DFT results

Compound; Case; Functional; Quadrupole coupling eQVzz/h of ²⁷Al [MHz]; Net spin on the atom (in its Voronoi cell) [electrons]
corundum (alumina); vacant oxygen site next to germanium incorporated on the aluminum sublattice, charge -2, spin 1/2, about C1 symmetry, nucleus: Al with 5 O at 1.84 to 2.03 Å, 2.68 Å from the atom with the most spin; PBEsol on HSE06 geometries; -4.44; 0.060
aluminum nitride; boron incorporated on the aluminum sublattice, charge +1, spin 1/2, about Cs symmetry, nucleus: Al with 4 N at 1.88 to 1.90 Å, 4.62 Å from the atom with the most spin, mean of 2 alike; PBEsol on HSE06 geometries; 1.26; 0.005